First-principles data

When the recoil ejection of GeO from the surface of pristine Ge(100) in the p(2×2) buckled-dimer reconstruction after an uptake of 18.8 O atoms nm⁻² (kick along the outward normal to the entire GeO group with the ligands it shares with neighbours, 3 Ge–O and 1 O–Ge surface bonds, Ge 1.11 Å beneath the top atom, cell area 1.28 nm², 0 K) is calculated with r2SCAN molecular dynamics (remark: not checked against measurements), the estimated asymptotic outward kinetic energy of GeO2 for an initial recoil energy of 18.21 eV is 0.10 eV and the estimated asymptotic outward kinetic energy of GeO2 for an initial recoil energy of 20.05 eV is 3.43 eV.